Simulation summary

H interstitial in 5:1:3 (In:Ga:Zn) amorphous In-Ga-Zn oxide; DD-PBE0 (remark: a learned potential made the glass; not checked against measurements); site-to-site standard deviation of the minimum single-hop proton migration barrier to another O, q = +1: 0.23 eV
interstitial H in amorphous In-Sn oxide (In:Sn = 1:1); r²SCAN (remark: a learned potential made the glass; not checked against measurements); site-to-site standard deviation of the minimum single-hop proton migration barrier to another O, q = +1: 0.35 eV